Calculated properties

According to PBEsol, the band of the Mo-O stretch of O bonded to C and three Mo (the higher in wavenumber of 2 such; one mode per cell) at the reacting site before the step OMe* → H2C=O* + H* (earlier: OMe is adsorbed alone) on clean (110) surface of molybdenum (cell area 1.1 nm²) has an average interatomic distance in the bonds that stretch of 2.118 Å.
According to HSE06 ΔSCF on r²SCAN+rVV10 geometries, a surface Hf atom (bonded to 5 O and 2 F, and to F of the adsorbate; 1.5 Å below the adsorbate-free surface's top heavy atom) beside intact adsorbed MoF6 on HfO2(001) (monoclinic, fluorinated, bridging F: 7.6 nm⁻²) (adsorbed at a surface density of 0.95 × 10¹⁴ per cm²) (remark: its lab check passed, but had no case like this; one of several forms of this termination; the surface is metastable, as it has a lower form; partly dissociated, with a bond stretched by over 18%; its calibration, in a metal, may not carry over; at best metastable, as a reacted form is lower; less sure for a transition metal in a compound) has a Hf 4f7/2 core ionization energy (relative to the vacuum level of the surface with no adsorbate, calibrated using one experimental peak) of 23.33 eV.
At the r²SCAN on HSE06 geometries level, Bi on Ga's site in beta-Ga2O3 in C2/m (charge +1, spin 1/2, on the Ga site with 6 O at a mean 2.00 Å, about Cs symmetry, nucleus: O with 2 Ga at 1.86 to 1.97 Å and 1 Bi at 2.14 Å, 2.14 Å from the atom with the most spin, mean of 2 alike) shows an e²qQ/h for ¹⁷O of 5.27 MHz and a Voronoi spin population of the atom of 0.150 electrons.
At the LAK on r²SCAN geometries level, an O atom (bonded to 2 In and 1 Ga; 3.25 Å from the defect) at an O vacancy (charge +2; the missing O was bonded to 1 In, 2 Ga and 1 Zn; nearest metals In at 2.1 Å, Zn at 2.3 Å, Ga at 2.4 Å, Ga at 2.4 Å and In at 2.8 Å) in amorphous multicomponent oxide with In, Ga and Zn cations in a mole ratio of 1:3:2 (remark: such values missed their lab check; a learned potential made the glass) shows a ¹⁷O quadrupole coupling C_Q (eQV_zz/h) of 3.89 MHz.
According to HSE06, a complex of substitutional nitrogen on the oxygen site and substitutional tantalum on the hafnium site in ordered Hf0.5Zr0.5O2 in Pc (polar orthorhombic phase, Hf and Zr in alternate (001) planes, charge -1, spin 1/2, on the O site with 2 Hf and 2 Zr at a mean 2.19 Å, about C1 symmetry, nucleus: O with 1 Hf at 2.01 Å, 1 Ta at 2.14 Å and 1 Zr at 2.15 Å, 2.14 Å from the atom with the most spin) has an isotropic ¹⁷O HFCC of 0.44 MHz, an anisotropic part b of the ¹⁷O hyperfine interaction (A∥ = a_iso + 2b) of -3.15 MHz, an e²qQ/h for ¹⁷O of 2.18 MHz, a η_EFG of 0.47, a Voronoi spin population of the atom of 0.039 electrons and a l = 1 component of the spin population in the atom's PAW sphere of 0.005 electrons.
According to G0W0 from r²SCAN + r²SCAN relaxation energies, substitutional selenium on the oxygen site in antiferroelectric PbZrO3 (site 4f (2 Zr neighbours, ⟨d⟩ = 2.05 Å)) (remark: an unsure finite-size correction; a lower state may be missing; the host's gap is unsure; not converged with the cell's size; not checked against measurements) has a (+6/0) thermodynamic transition level above the valence band edge of 1.12 eV.
According to transition-state theory on r²SCAN+rVV10, a single Mn adatom on Au(111) under 3% of biaxial tension (remark: not checked against measurements) has a hopping rate per path in the easiest direction at 25 °C of 1.3e+11 s⁻¹.
According to TASK on r²SCAN geometries, Si-substituted diamond (Fd-3m, Si/(Si+C) = 1.56%, Si content 2.8×10²¹ cm⁻³) (neutral dopants on a regular lattice, r2SCAN cell of the dopant-free crystal, SOC off) (remark: not checked against measurements) has a calculated intrinsic band gap of the host material of 4.302 eV.
According to HSE06-D3(BJ)//r²SCAN+rVV10, the etch step Cl2(g) → Cl (on a further Ge) + Cl (on the site's own Ge), with the surface's Ge-Ge and Ge-Ge parted, and Ge-H formed (the first reaction of Cl2 near the Ge-Ge chain bond of (*Ge)(*GeH)2GeH) on H-terminated Ge(110) (one H per surface Ge atom) (1.36 nm² surface cell) (remark: not checked against measurements) has an energy change on adsorption of the intact reactant (negative if bound) of -0.20 eV and a ΔE_rxn from isolated reactants to product of -1.09 eV.
At the HSE06 on r²SCAN geometries level, selenium-doped cubic BN (space group F-43m), 6.25% N-site substitution, 5.3×10²¹ cm⁻³ (neutral dopants on a regular lattice, r2SCAN cell of the dopant-free crystal, SOC off) (remark: this method missed its lab check) shows a rigid-band conductivity effective mass of the pure host at the same free-electron density of 0.468 m_0 and an unscreened ħω_p (undoped host, rigid bands, same electron concentration) of 3.96 eV.
According to HSE06, a complex of substitutional calcium on the zirconium site and a vacancy on the oxygen sublattice in monoclinic ZrO2 (charge -1, spin 1/2, on the O site with 3 Zr at a mean 2.09 Å, about C1 symmetry, nucleus: O with 4 Zr at 2.10 to 2.27 Å, 4.97 Å from the atom with the most spin) has an isotropic ¹⁷O HFCC of -6.65 MHz, an anisotropic part b of the ¹⁷O hyperfine interaction (A∥ = a_iso + 2b) of -1.30 MHz, an e²qQ/h for ¹⁷O of -0.75 MHz, a η_EFG of 0.80, a Voronoi spin population of the atom of 0.009 electrons and an integrated s spin density inside the atomic PAW sphere of 0.001 electrons.
According to PBEsol on HSE06 geometries, a complex of a vacancy on the phosphorus sublattice and the hydrogen interstitial in zinc blende GaP (charge +1, spin 1/2, about Cs symmetry, nucleus: Ga with 4 P at 2.36 Å, 3.86 Å from the atom with the most spin) (remark: this charge is never the stable one) has a Voronoi spin population of the atom of 0.020 electrons.